First-principles data

1. β-Si<sub>3</sub>N<sub>4</sub>(0001) termination carrying 6.0 NH<sub>2</sub> + 6.0 NH per nm², C atom (in a molecule with no bond to the surface; bonded to H and 2 C; one of 4 alike) of intact adsorbed benzotriazole, coverage 0.67 per nm²: PBEsol ΔSCF on r2SCAN+rVV10 geometries (remark: not checked against measurements) core-level C 1s binding-energy shift (relative to C bonded to H and 2 C in gaseous benzotriazole, a mean over 4 such atoms) -1.55 eV